Computed values

1. L21 TmPd2Sn: r2SCAN, from the optical spectrum plasma frequency of the Drude term 4.76 eV
2. MnTiGeO5 (space group P-1, no. 2): r2SCAN+U bulk modulus B$_{0}$ 120 GPa
3. ZnTcO$_{3}$ (space group #161), temperature: 300: hybrid DFT (HSE06) (remark: without scattering by spins) maximum directional lattice thermal conductivity κ$_{lat}$ at T = 300 K (BTE with HSE06 force constants) 7.17 W m-1 K-1, mean lattice contribution to the thermal conductivity at 300 K with all elements monoisotopic (Boltzmann equation, HSE06) 6.18 W m-1 K-1, lattice thermal conductivity κ$_{a}$ at 300 K (Boltzmann transport, HSE06 hybrid functional) 5.59 W m-1 K-1, lattice thermal conductivity κ$_{b}$ at 300 K from HSE06 BTE calculations 5.59 W m-1 K-1, lattice thermal cond. κ$_{latt}$ ∥ c (T = 300 K, HSE06, Boltzmann eq.) 7.17 W m-1 K-1
4. Re2IrGaGe4 (space group P-4n2): DFT (r2SCAN) net magnetization 0.0 μ_B/atom
5. TiW$_{3}$O$_{8}$ (space group #186): r2SCANh theoretical smallest valence-to-conduction band separation at the same k-point 1.64 eV, theoretical SOC-corrected band gap 1.55 eV, ρ 8.85 g/cm^3
6. delafossite AuAlO$_{2}$ (space group #166): hybrid DFT (HSE06) theoretical smallest valence-to-conduction band separation at the same k-point 2.69 eV, ρ 9.56 g/cm^3, ΔE vs. competing phases 43 meV atom⁻¹
7. DyCu2Ga3 (space group P6/mmm, no. 191): phonons alone in r2SCAN, at 300 K electron MFP at 300 K from r²SCAN 9.8 nm
8. (OF$_{2}$)(PF$_{5}$) (space group #6): r2SCAN+rVV10 net magnetization 0.0 μ_B/atom
9. CaBi$_{2}$O$_{4}$ (100) (space group #12): DFT (r2SCAN) E$_{vac}$ − E$_{VBM}$ 4.8 eV
10. Ga$_{13}$O$_{6}$Se$_{9}$ (space group #5): DFT (r2SCAN) shear modulus of elasticity 16 GPa, Young's modulus (Y) 40 GPa
11. HfTiAl$_{5}$Si (space group #25): DFT (r2SCAN) ρ 5.11 g/cm^3, ΔE vs. competing phases 10 meV atom⁻¹, cohesive energy per atom 4.64 eV/atom, electronic density of states at the Fermi level N(E$_{F}$) 0.22 per eV per atom
12. Mg$_{2}$Nb$_{3}$N$_{4}$ (space group #160): a learned potential, on a structure that the potential relaxed and DFT didn't MLIP-relaxed volume (no DFT relaxation) 11.59 Å³/atom, E$_{f}$ (MLIP energy and geometry, not DFT-relaxed) -1.082 eV/atom, ΔE$_{MLIP}$ vs. competing phases (MLIP-relaxed, not DFT-relaxed) 89 meV atom⁻¹